Compound & Symmetry & Case & Theory & Remark & Result \\
\hline
Li3In & I4/mmm & - & r2SCAN & doubtful & ⟨d$_{NN}$⟩ 2.876 Å \\
GaAl2N2As & P3m1 & +1.5% biaxial strain in the (10-10) plane, other dimensions held & r2SCAN & - & ⟨d$_{NN}$⟩ 2.024 Å; shortest bond length from N to its first coordination sphere 1.912 Å; maximum distance from N to its first-shell neighbors 2.023 Å \\
CoIr$_{2}$Pd$_{3}$ & R32 & using the CoNi$_{2}$Pd$_{3}$ cell parameters & PBEsol & - & ⟨d$_{NN}$⟩ 2.588 Å; average Ir-site bond length (12 nearest neighbors) 2.626 Å \\
ScAg$_{3}$As$_{2}$O$_{8}$ & C2/m & +2.4% (100) biaxial strain, out-of-plane dimension fixed & HSE06 & - & ⟨d$_{NN}$⟩ 1.853 Å; shortest bond length from Sc to its first coordination sphere 2.085 Å; maximum distance from Sc to its first-shell neighbors 2.169 Å \\
Hf5Bi2N3 & R-3m & on the lattice of Hf5In2N3 & r2SCAN & - & ⟨d$_{NN}$⟩ 2.411 Å; average Bi-site bond length (12 nearest neighbors) 3.141 Å \\
PbV2O6 & Pmma & on the lattice of PbNb2O6 & r2SCAN & - & ⟨d$_{NN}$⟩ 1.901 Å; average V-site bond length (6 nearest neighbors) 1.946 Å \\
Na$_{2}$FeGeS$_{4}$ & C2 & 120° magnetic spiral & PBEsol & - & ⟨d$_{NN}$⟩ 2.384 Å \\
PdAg$_{3}$Au$_{3}$In$_{5}$ & P3m1 & using the PdNi$_{3}$Au$_{3}$In$_{5}$ cell parameters & r2SCAN & - & ⟨d$_{NN}$⟩ 2.725 Å; average Ag-site bond length (10 nearest neighbors) 2.742 Å \\
Ir$_{2}$Pb$_{5}$ & C2/c & using the Ir$_{2}$In$_{5}$ cell parameters & r2SCAN & - & ⟨d$_{NN}$⟩ 2.724 Å; mean first-shell distance ⟨R⟩ for the Pb site 3.062 Å \\
BeCd$_{3}$Se$_{2}$Te$_{2}$ & Pmm2 & using the BeHg$_{3}$Se$_{2}$Te$_{2}$ cell parameters & r2SCAN & - & ⟨d$_{NN}$⟩ 2.617 Å; average Cd-site bond length (4 nearest neighbors) 2.739 Å \\
CdTl$_{4}$P$_{4}$Se & R3m & under uniaxial strain of +3.6% in the [1-100] direction, other dimensions fixed & r2SCAN & - & ⟨d$_{NN}$⟩ 2.627 Å; shortest bond length from Cd to its first coordination sphere 2.548 Å; maximum distance from Cd to its first-shell neighbors 2.724 Å \\
Ba$_{3}$SiBr$_{2}$ & Immm & using the Ba$_{3}$SiCl$_{2}$ cell parameters & r2SCAN & - & ⟨d$_{NN}$⟩ 3.245 Å; average Br-site bond length (6 nearest neighbors) 3.358 Å \\
SnGeBi$_{4}$Se$_{8}$ & - & 2D slab, in-plane ε$_{xx}$ = ε$_{yy}$ = +1% & r²SCAN+D3(BJ) & - & ⟨d$_{NN}$⟩ 2.825 Å; distance between the outermost atomic planes 10.75 Å; shortest bond length from Bi to its first coordination sphere 2.842 Å; maximum distance from Bi to its first-shell neighbors 3.086 Å \\
Ta3Pt2Ni & P21/m & on the lattice of Zr3Pt2Ni & PBEsol & - & ⟨d$_{NN}$⟩ 2.650 Å; mean first-shell distance ⟨R⟩ for the Ta site 2.974 Å \\
LiVOsSn & F-43m & using the LiNbOsSn cell parameters & PBEsol & - & ⟨d$_{NN}$⟩ 2.725 Å; average V-site bond length (8 nearest neighbors) 2.725 Å \\
Si$_{2}$Ge & P6$_{3}$/mmc & using the Ni$_{2}$Ge cell parameters & r2SCAN & - & ⟨d$_{NN}$⟩ 2.371 Å; mean first-shell distance ⟨R⟩ for the Si site 2.565 Å \\
Zn$_{3}$V$_{2}$O$_{8}$ & R-3m & +2% (0001) biaxial strain, out-of-plane dimension fixed & HSE06 & - & ⟨d$_{NN}$⟩ 1.793 Å; shortest bond length from Zn to its first coordination sphere 2.051 Å; maximum distance from Zn to its first-shell neighbors 2.207 Å \\
Ta$_{2}$MnIn & P4/mmm & using the Hf$_{2}$MnIn cell parameters & r2SCAN & - & ⟨d$_{NN}$⟩ 2.795 Å; average Ta-site bond length (13 nearest neighbors) 2.996 Å \\
CuSbS & Pmn2$_{1}$ & using the CuSbSe cell parameters & r2SCAN & - & ⟨d$_{NN}$⟩ 2.493 Å; average S-site bond length (4 nearest neighbors) 2.502 Å \\
CsDyS$_{2}$ & R-3m & using the CsLuS$_{2}$ cell parameters & PBEsol & - & ⟨d$_{NN}$⟩ 2.878 Å; average Dy-site bond length (6 nearest neighbors) 2.713 Å \\
Cd$_{2}$Zr$_{3}$O$_{8}$ & C2/m & +1.5% (010) biaxial strain, out-of-plane dimension fixed & HSE06 & - & ⟨d$_{NN}$⟩ 2.111 Å; shortest bond length from O to its first coordination sphere 2.056 Å; maximum distance from O to its first-shell neighbors 2.420 Å \\
FeSn2 & I4/mcm & -2.4% biaxial strain in the (001) plane, other dimensions held & PBEsol & - & ⟨d$_{NN}$⟩ 2.671 Å; shortest bond length from Sn to its first coordination sphere 2.693 Å; maximum distance from Sn to its first-shell neighbors 3.330 Å \\
ZrPt3Se5Te3 & P3m1 & +2.25% shear strain between [11-20] and [1-100] & r²SCAN+rVV10 & - & ⟨d$_{NN}$⟩ 2.627 Å; shortest bond length from Se to its first coordination sphere 2.526 Å; maximum distance from Se to its first-shell neighbors 2.574 Å \\
AlRu$_{2}$MoN$_{4}$ & P3m1 & using the CrRu$_{2}$MoN$_{4}$ cell parameters & r2SCAN & - & ⟨d$_{NN}$⟩ 2.016 Å; average Al-site bond length (6 nearest neighbors) 2.034 Å \\
α-MnSO$_{4}$ & - & -3.6% (001) biaxial strain, out-of-plane dimension fixed & r2SCAN & - & ⟨d$_{NN}$⟩ 1.575 Å; shortest bond length from O to its first coordination sphere 1.456 Å; maximum distance from O to its first-shell neighbors 1.492 Å \\
C15 ScCo$_{2}$ & - & using the UCo$_{2}$ cell parameters & PBEsol & - & ⟨d$_{NN}$⟩ 2.548 Å; average Sc-site bond length (16 nearest neighbors) 2.857 Å \\
Pd$_{8}$SbP$_{2}$ & C2/m & +1.5% (100) biaxial strain, out-of-plane dimension fixed & r2SCAN & - & ⟨d$_{NN}$⟩ 2.431 Å; shortest bond length from Pd to its first coordination sphere 2.375 Å; maximum distance from Pd to its first-shell neighbors 2.512 Å \\
ScSbSeTe$_{2}$ & - & 2D slab & PBEsol & - & ⟨d$_{NN}$⟩ 2.833 Å; distance between the outermost atomic planes 6.854 Å; lattice parameter a 4.097 Å; average Sc-site bond length (6 nearest neighbors) 2.833 Å \\
TaTiIr10 & Pmmm & +2% biaxial strain in the (001) plane, other dimensions held & r2SCAN & - & ⟨d$_{NN}$⟩ 2.736 Å; shortest bond length from Ti to its first coordination sphere 2.719 Å; maximum distance from Ti to its first-shell neighbors 2.793 Å \\
W$_{4}$Ta$_{3}$Mo$_{9}$ & Pm-3m & +2.4% (110) biaxial strain, out-of-plane dimension fixed & r2SCAN & - & ⟨d$_{NN}$⟩ 2.772 Å; shortest bond length from Mo to its first coordination sphere 2.763 Å; maximum distance from Mo to its first-shell neighbors 2.840 Å \\
CuCNSe & P63mc & on the lattice of CuCNS & r2SCAN & - & ⟨d$_{NN}$⟩ 1.485 Å; mean first-shell distance ⟨R⟩ for the Se site 1.790 Å \\
CsPtO$_{6}$I & P312 & - & PBEsol & doubtful & ⟨d$_{NN}$⟩ 2.060 Å; lattice parameter a 5.206 Å \\